First-principles data

Formula; Case; Theory; Remark; Result
bare Ru(0001); "tetrakis(dimethylamido)hafnium adsorbed on a full inhibitor layer of butyltrihydroxysilane (bound by Si(nBu)(OH)3 → SiC4H11O3* + ½ H2; 5.1 per nm²), less one molecule per cell,, 1.57 nm² cell"; transition-state theory on optB88-vdW//r2SCAN+rVV10; "not checked against measurements; the reference layer relaxed to a lower form; with estimated vibrations"; "log10(k_des/s⁻¹) for molecular desorption at 150 °C 10.5; log10(k_des/s⁻¹) for molecular desorption at 250 °C 12.1"
bare (111) face of platinum; "reaction Hf(MeCp)2Me(OMe) → C14H19HfO* + H* (by C-H scission; Hf(MeCp)2Me(OMe) = methoxo(methyl)bis(methylcyclopentadienyl)hafnium), lateral cell area 1.07 nm², under 10 Pa of gas"; transition-state theory on optB88-vdW//r2SCAN+rVV10; "r2SCAN+rVV10 missed its lab check on sticking probabilities; assumes that the H is carried off; its electronic state is in doubt; with estimated vibrations"; "base-10 logarithm of the per-site net rate in s⁻¹ at 150 °C, assuming no competing reactions 1.4; base-10 logarithm of the per-site net rate in s⁻¹ at 250 °C, assuming no competing reactions 3.5; base-10 logarithm of the per-site net rate in s⁻¹ at 350 °C, assuming no competing reactions 3.9; base-10 logarithm of the per-site net rate in s⁻¹ at 450 °C, assuming no competing reactions 3.6"
W(110) with a (2×1) overlayer of 0.5 ML O in threefold hollow sites; "reaction HfCl4 → HfCl3* + Cl* at a full inhibitor layer of aniline (bound by aniline → C6H6N* + ½ H2; 3.5 per nm²), less one molecule per cell,, slab cell with a surface area of 1.70 nm²"; r2SCAN+rVV10; not checked against measurements; adsorbed-product state energy with respect to the isolated reactants -1.44 eV
OH-terminated amorphous Ta₂O₅ (4.7 OH per nm²) carrying O-Ru(C₅H₅)* formed via O-H* + RuCp2 → O-Ru(C₅H₅)* + CpH; H2 adsorbed, slab cell with a surface area of 1.27 nm²; ωB97M-V//r2SCAN+rVV10; "not checked against measurements; a bond of the adsorbed molecule is much longer than in the gas; one patch of a glass that a learned potential made; the reference surface relaxed to a lower form; the slab has a lower form"; molecular adsorption energy (negative if bound) -0.55 eV
a-HfO₂ slab with 6.7 surface OH per nm²; "reaction O-H* + Hf(NMe2)4 → O-Hf(NMe2)3* + HNMe2 (Hf(NMe2)4 = tetrakis(dimethylamido)hafnium) at a full inhibitor layer of benzotriazole (bound by benzotriazole + OH* → C6H4N3* + H2O; 4.2 per nm²), less one molecule per cell,, slab cell with a surface area of 1.19 nm²"; r2SCAN+rVV10; "a surface atom is drawn up, over an unknown barrier; an unconfirmed saddle; one patch of a glass that a learned potential made"; "TS bond length of the reacting H–N pair 1.46 angstrom; TS bond length of the reacting Hf–O pair 2.32 angstrom; TS bond length of the reacting O–H pair 1.11 angstrom; TS bond length of the reacting Hf–N pair 2.25 angstrom"
clean TiN(100); "reaction [C4H9S]* + Ru(acac)2(CO)2 → [C4H9S]Ru(acac)2(CO)* + CO (Ru(acac)2(CO)2 = bis(acetylacetonato)dicarbonylruthenium) at a full inhibitor layer of butanethiol (bound by BuSH → C4H9S* + ½ H2; 5.6 per nm²), less one molecule per cell,, slab cell with a surface area of 1.78 nm²"; r2SCAN+rVV10; "not checked against measurements; a higher saddle may lie on the way; a structure isn't fully relaxed; from a constrained structure, not a true saddle; the products lie above the transition state; the reference layer relaxed to a lower form"; apparent activation energy relative to the separated reactants 2.66 eV
a-WO₃ with 4.1 OH/nm² (W native oxide model); "reaction MoCl5 → MoCl4* + Cl* at a full inhibitor layer of ethanol (bound by EtOH + OH* → C2H5O* + H2O; 3.4 per nm²), slab cell with a surface area of 1.46 nm²"; r2SCAN+rVV10; one patch of a glass that a learned potential made; "Bader partial charge on the reacting W atom in the transition-state structure 2.99 e; Bader partial charge on the reacting O atom in the transition-state structure -1.01 e; Bader partial charge on the reacting Mo atom in the transition-state structure 2.21 e; Bader partial charge on the reacting Cl atom in the transition-state structure -0.55 e"
a-SiO₂ slab with 4.1 surface OH per nm²; "reaction O-H* + Hf(NMe2)4 → O-Hf(NMe2)3* + HNMe2 (Hf(NMe2)4 = tetrakis(dimethylamido)hafnium) at a full inhibitor layer of octylphosphonic acid (bound by OctPO3H2 + OH* → PC8H18O3* + H2O; 4.1 per nm²), less one molecule per cell,, lateral cell area 1.45 nm², under 10 Pa of gas"; transition-state theory on r2SCAN+rVV10; "not checked against measurements; an unconfirmed saddle; one patch of a glass that a learned potential made; the reference layer relaxed to a lower form; the slab has a lower form; with estimated vibrations"; "log10 A (s⁻¹), reaction from the adsorbed state, 250 °C 12.3; log10 of the rate constant from the adsorbed state in s⁻¹ at 250 °C 1.5"
OH/4H-SiC(0001) (one OH on every first-layer Si); reaction O-H* + HfCp(NMe2)3 → O-Hf(C5H5)(NMe2)2* + HNMe2 (HfCp(NMe2)3 = (cyclopentadienyl)tris(dimethylamido)hafnium), slab cell with a surface area of 0.98 nm²; ωB97M-V//r2SCAN+rVV10; "r2SCAN+rVV10 missed its lab check on barriers; a higher saddle may lie on the way; on the hexagonally stacked one of this polytype's two terraces"; "activation barrier from the adsorbed state 0.29 eV; apparent activation energy relative to the separated reactants -0.60 eV"
Mo(110) with a (2×1) overlayer of 0.5 ML O in threefold hollow sites; "tetrakis(dimethylamido)hafnium adsorbed on a full inhibitor layer of (dimethylamino)trimethylsilane (bound by SiMe3(NMe2) → SiC3H9* + C2H6N*; 1.1 per nm²), slab cell with a surface area of 1.82 nm²"; transition-state theory on r2SCAN+rVV10; "not checked against measurements; it binds more strongly between the inhibitors; rates may be too high at low temperature; with estimated vibrations"; "Ea(molecular desorption, 250 °C) in the Arrhenius rate law 0.74 eV; log10(ν_des / s⁻¹) for desorption of the intact molecule at 250 °C 19.1; log10(k_des/s⁻¹) for molecular desorption at 150 °C 10.2; log10(k_des/s⁻¹) for molecular desorption at 250 °C 11.9; log10(k_des/s⁻¹) for molecular desorption at 350 °C 13.1"
bare amorphous Al₂O₃ surface; "reaction [C6H6N]* + Ru(tmm)(CO)3 → [C6H6N]Ru(tmm)(CO)2* + CO (Ru(tmm)(CO)3 = tricarbonyl(trimethylenemethane)ruthenium) at a full inhibitor layer of aniline (bound by aniline → C6H6N* + H*; 2.7 per nm²), less one molecule per cell,, slab cell with a surface area of 1.11 nm²"; optB88-vdW//r2SCAN+rVV10; "not checked against measurements; from a constrained structure, not a true saddle; one patch of a glass that a learned potential made"; "apparent activation energy relative to the separated reactants 1.46 eV; activation barrier from the adsorbed state 2.65 eV"
bare (111) face of copper; "hydridodimethylaluminium adsorbed on a full inhibitor layer of butanethiol (bound by BuSH → C4H9S* + ½ H2; 6.1 per nm²), less one molecule per cell,, slab cell with a surface area of 1.48 nm²"; transition-state theory on r2SCAN+rVV10; "not checked against measurements; with estimated vibrations"; "Ea(molecular desorption, 250 °C) in the Arrhenius rate law 1.55 eV; log10(ν_des / s⁻¹) for desorption of the intact molecule at 250 °C 16.3; log10(k_des/s⁻¹) for molecular desorption at 150 °C -2.1; log10(k_des/s⁻¹) for molecular desorption at 250 °C 1.4; log10(k_des/s⁻¹) for molecular desorption at 350 °C 3.8"
disordered RuO2 layer on Ru(0001), with 3.8 OH per nm² (a model of ruthenium's native oxide), carrying the product of O-H* + Ru(tmm)(CO)3 → O-Ru(CO)3(tmm·H)*; reaction Ru(CO)3(tmm·H)* + H2 → RuH(CO)3* + tmm·H2, slab cell with a surface area of 1.57 nm²; r2SCAN+rVV10; one patch of a glass that a learned potential made; "dTS(H–C) of the bond formed in the reaction 1.53 angstrom; dTS(Ru–H) of the bond formed in the reaction 1.80 angstrom; interatomic H–H distance at the TS for a bond that breaks 0.96 angstrom; Ru–C separation at the saddle point for the bond that breaks 3.47 angstrom; lower limit on the imaginary-mode wavenumber at the TS 1094 cm^-1; ZPE correction to ETS (reference: separated reactants) 0.05 eV"
w-CoO(0001) with a bridging OH density of 5.7 × 10¹⁴ cm⁻² (Co native oxide model); "reaction C6H11O* + H2 → C6H12O + H* at a full inhibitor layer of 3-hexyne (bound by hexyne + H* → C6H11*; 2.8 per nm²), lateral cell area 1.40 nm², under 10 Pa of gas"; transition-state theory on r2SCAN+rVV10; this method missed its lab check on layers' densities and losses; "Arrhenius activation energy Ea with the adsorbed state as initial state, T = 250 °C 0.89 eV; log10 A (s⁻¹), reaction from the adsorbed state, 250 °C 8.5; log10 of the rate constant from the adsorbed state in s⁻¹ at 250 °C -0.1; Arrhenius activation energy of the gaseous product's desorption step, 250 °C 0.96 eV; log10 of the attempt frequency for desorption of the volatile product in s⁻¹ at 250 °C 19.6; log10 of the desorption rate constant of the gaseous product in s⁻¹ at 250 °C 10.4"
bare (111) face of iridium; "reaction HfCl4 → HfCl3* + Cl* at a full inhibitor layer of aniline (bound by aniline → aniline*; 1.3 per nm²), less one molecule per cell,, slab cell with a surface area of 1.59 nm²"; rev-vdW-DF2//r2SCAN+rVV10; not checked against measurements; "apparent activation energy relative to the separated reactants -1.49 eV; activation barrier from the adsorbed state 0.49 eV; ETS(inhibited) − ETS(uninhibited), each at its best site -0.19 eV; adsorbed-product state energy with respect to the isolated reactants -1.70 eV"
Cu2O(100) with 5.6 bridging OH per nm² (a model of copper's native oxide), carrying the product of O-H* + MoOCl4 → O-MoOCl3* + HCl; reaction MoOCl3* + H2 → MoHOCl2* + HCl, 1.43 nm² cell; HSE06-D3(BJ)//r2SCAN+rVV10; "not checked against measurements; its electronic state is in doubt; the precursor's own reaction is doubtful"; "activation barrier from the adsorbed state 0.98 eV; apparent activation energy relative to the separated reactants 0.85 eV; adsorbed-product state energy with respect to the isolated reactants 0.78 eV; net reaction energy with reactants and products at infinite separation 1.19 eV; energy required to desorb the gaseous product 0.41 eV"